Calculated properties

Q: What does ωB97X-D3(BJ) give for gaseous WCl2Br (name: bromodichlorotungsten)?
A: The ZPVE is 0.085 eV.

Task: estimate the transition-state theory with Eckart tunneling on PW6B95-D3(BJ)//ωB97X-D3(BJ) result for the gas-phase reaction MoOF4 + HOSiH2OSiH2OH → MoO(OSiH2OSiH2OH)F3 + HF (second reactant: a molecular model of a pair of neighbouring silanols; surface modeled: silica) (remark: not checked against measurements; a proton relay through the neighboring OH wasn't searched, and can be far lower).
Answer: log10 k_HPL at 100 °C (k in cm³/molecule/s) -16.4, log10 k_HPL at 200 °C (k in cm³/molecule/s) -16.3, log10 k_HPL at 300 °C (k in cm³/molecule/s) -16.2 and log10 k_HPL at 400 °C (k in cm³/molecule/s) -16.1